Computed values

## low-density a-InGaZnO4 (ρ = 5.53 g/cm³), In atom (neighbours O at 2.07, 2.08, 2.09, 2.11 and 2.20 Å; nearest metal In at 2.98 Å; 2.6 Å from the defect) at interstitial H (charge +1; as a hydroxyl; nearest metals In at 2.5 Å, In at 2.6 Å, Ga at 2.9 Å, In at 3.2 Å and In at 3.5 Å)
LAK on r²SCAN geometries results
remark: such values missed their lab check, which had only other elements; a learned potential made the glass
quadrupole coupling C_Q of ¹¹⁵In: 200 MHz
field-gradient asymmetry η: 0.66

## interstitial hydrogen in amorphous tin zinc oxide (Sn:Zn = 2:1), 12 potential electron traps sampled, Fermi level at the conduction band bottom
DFT (r2SCAN) results
remark: a learned potential made the glass; not checked against measurements
share of sites whose stable charge is +1: 100 %

## a-InGaO (In:Ga = 1:5), O atom (bonded to 3 Ga at 1.84 to 1.92 Å), pristine, quenched model 3
DFT (r2SCAN) results
remark: such values missed their lab check; a learned potential made the glass
quadrupole coupling C_Q of ¹⁷O: 7.16 MHz
field-gradient asymmetry η: 0.27

## a-In–Ga–Zn–O with cation ratio In:Ga:Zn = 1:3:2, O atom (bonded to 2 In and 2 Zn; 3.70 Å from the defect) at an O vacancy (charge +2; the missing O was bonded to 1 In, 1 Ga and 2 Zn; nearest metals Ga at 2.0 Å, Zn at 2.1 Å, Zn at 2.5 Å, In at 2.7 Å and Ga at 3.5 Å)
DFT (r2SCAN) results
remark: such values missed their lab check; a learned potential made the glass; includes a lasting rearrangement of the glass
quadrupole coupling C_Q of ¹⁷O: -1.98 MHz
field-gradient asymmetry η: 0.72

## Al(CH3)2F adsorbed on Al-terminated Ni2Al3(10-11)
detailed balance with unit sticking on r²SCAN+rVV10//rev-vdW-DF2 results
remark: the same calculation in rev-vdW-DF2 missed its lab check on binding energies
log10 of the desorption rate constant in s⁻¹ (200 °C): -2.1
log10 of the desorption rate constant in s⁻¹ (300 °C): 1.2
log10 of the desorption rate constant in s⁻¹ (400 °C): 3.5

## gas-phase ion-pair formation e⁻ + Ta(NMe2)2 → Ta(NMe2)⁻ + NMe2⁺ (rearranged) + e⁻
B2GP-PLYP-D3(BJ)//ωB97X-D3(BJ) results
remark: not checked against measurements
thermochemical threshold energy at 0 K: 9.73 eV

## bare hexagonal La2O3(0001), intact adsorbed aniline, coverage 0.83 per nm²
r²SCAN on r²SCAN+rVV10 geometries results
shift of the vacuum level by the adsorbate (relative to the adsorbate-free surface): -0.11 eV

## zinc-blende ZnS, v_Zn center, charge -2, atom: Zn with 4 S at 2.26 to 2.37 Å, 3.7 Å from the defect
DFT (r2SCAN) results
Bader charge of Zn (ground state): 0.93 e
change in the Bader charge of Zn (from the perfect crystal): -0.01 e